1. BaPd5Sb3 (space group Cmcm, #63): r²SCAN avg. Bader vol. (Ba) 27.9 Å3, avg. Bader vol. (Pd) 19.7 Å3, avg. Bader vol. (Sb) 22.9 Å3
2. Rh3PtSn2 (space group Pmc21): r²SCAN avg. Bader vol. (Rh) 16.4 Å3, avg. Bader vol. (Pt) 18.2 Å3, avg. Bader vol. (Sn) 14.4 Å3